Computed values

LDA predicts that Pd_Te (6-fold site) in Te4O9 (R-3, no. 148) (site fraction 1/8) (remark: doubtful: the moment doesn't fit the electron count, so bands are partly filled on this k-mesh) has a total magnetization of the cell of 0.531 Bohr magnetons and a largest local spin magnetic moment μ_spin of 0.088 Bohr magnetons.

PBEsol predicts that AlIn2ScN4 (Pm, no. 6) (remark: doubtful) has a mean clamped-ion dielectric constant of 6.662 and a static refractive index n(0) averaged over directions of 2.581.

LDA predicts that a sheet of alpha-ZrI2 (2L) has a conduction band minimum below the vacuum level of 3.88 eV.

HSE06+D3(BJ) predicts that V_S× (site 2 of 3) in ZrHfS3Te (P-3m1, no. 164) (36-atom simulation cell) has a DOS within ~0.4 eV of E_F of 0.298 states/eV per atom.

AM05 gives V_Pt× (14-fold site) in Al4NiPt3 (P4/mmm, no. 123) (32-atom simulation cell) a DOS within ~0.4 eV of E_F of 0.361 states/eV per atom.

PBEsol gives Ag_Ti in ramsdellite TiO2 (Pnma, no. 62) (site fraction 1/8) a calculated gap between the highest occupied and lowest unoccupied levels of 0.045 eV.

HSE06 gives a Cr3V3Ge2(10-10) slab (R32, no. 155) (3.8 Å thick film) (remark: doubtful: it includes the strain energy of another functional's geometry) a surface energy per unit area of 2.56 J m⁻².

HISS predicts that CuCo2Ti2 (P4/mbm, no. 127) has a DOS within ~0.2 eV of E_F of 0.440 states/eV per atom.

AM05 predicts that CuNiCoTi (P4mm, no. 99) has a DOS within ~0.2 eV of E_F of 0.552 states/eV per atom, a ⟨v_F⟩ of 1.873 10⁵ m/s and a largest local spin magnetic moment μ_spin of 0.115 Bohr magnetons.

HSE06 predicts that Ni4Zr3Si2 (P-62m, no. 189) has a DOS within ~0.2 eV of E_F of 0.566 states/eV per atom.

r2SCAN predicts that the (110) surface of Ti5RuFe4 (P4/mmm) (4.2 Å film) has a work function of 4.34 eV.

HISS gives Co8RhS8 (I4/mmm, no. 139) (remark: doubtful: the cell isn't fully relaxed) a DOS within ~0.4 eV of E_F of 0.275 states/eV per atom.